Co adatom on Ru(0001) | r2SCAN+rVV10 | d_min(adatom–Ru) at the lowest-energy adsorption site: 2.42 Å | z_ad − z_top(clean) at the lowest-energy site: 1.80 Å | Bader charge q in the most favorable site: 0.22 e | abs(m_s) of the adatom from Hirshfeld partitioning, lowest-energy adsorption site: 2.22 μ_B | ΔE_hcp-fcc: -0.134 eV